Calculated properties

According to r2SCAN+D4, Li2IrH7 [P-42m] has a volume of 8.2 Å³ per atom.

At the r2SCAN level, ThRu4P12 [Im-3] shows a magnetic moment of 0.00 μB per atom.

According to PBE, Ti2CN [Fd-3m] has a formation energy of -1.31 eV per atom.

According to r2SCAN+U, TlPdCrF6 [Pmmm] has a largest atomic moment of 2.46 μB, a magnetisation of 0.00 T and a lead of parallel spins over the best other order of -78 meV per magnetic atom.

At the r2SCAN level, Mn2Co5As [P4/mmm] shows a density of 8.46 g/cm³, a cohesive energy of 4.26 eV/atom and a states at Fermi level of 0.37 per eV per atom.

According to r2SCAN, ScMn4P2 [P42/mnm] has a magnetic moment of 0.00 μB per atom.

According to r2SCAN, Li8Sr [Fm-3m] has a calculated band gap of 0.00 eV.

According to r2SCAN, Gd4Au5Sn3 [P-43m] has a formation energy of -0.81 eV per atom.

According to r2SCAN+rVV10, CaPdF6 [R-3] has a bulk modulus of 32 GPa.

According to HSE06, Cs3Pb2F11 [I4/mmm] has a calculated least direct gap of 5.27 eV.

According to evGW0 from r2SCAN, NaClO4·H2O [C2/c] has a least direct gap by evGW0 of 10.43 eV.

According to r2SCAN, VCr2H5 [P63/mmc] has a formation energy of 0.01 eV per atom.

At the r2SCAN level, Na2MnFeP2 [P-4m2] shows a density of 3.41 g/cm³ and a cohesive energy of 3.36 eV/atom.

According to PBEsol, NaEuAlNbO6 [Cm] has a calculated gap of the bands other than 4f, in the Hubbard-I limit of 3.1 eV.

At the HSE06 level, NaSrPtH3 [P63/mmc] shows a magnetic moment of 0.00 μB per atom.

At the rev-vdW-DF2 level, Ca(OH)Br (calcium hydroxybromide) [P63mc] shows a magnetic moment of 0.00 μB per atom.